Computed values

| Compound | Symmetry | Case | Theory | Result |
|---|---|---|---|---|
| TiVGe | I4/mmm | neutral N interstitial, 30-atom cell | TPSS | density of states within about 0.4 eV of the Fermi level 0.542 states/eV per atom |
| BaCuSi2P3 | P21/m, No. 11 | sodium substituting for barium, site fraction 1/6 | r2SCAN+SOC | calculated widest gap near the Fermi level 0.715 eV; calculated gap between filled and empty levels 0.000 eV |